Compound	Space group	Theory	Result
orthorhombic CuRhY2	No. 38	DFT-r2SCAN	mean Y Bader volume 16.6 Å³; mean Rh Bader volume 28.8 Å³; mean Cu Bader volume 23.3 Å³
cubic Al16Ir7Zr6	No. 225	DFT-r2SCAN	mean Zr Bader volume 15.9 Å³; mean Ir Bader volume 35.9 Å³; mean Al Bader volume 7.3 Å³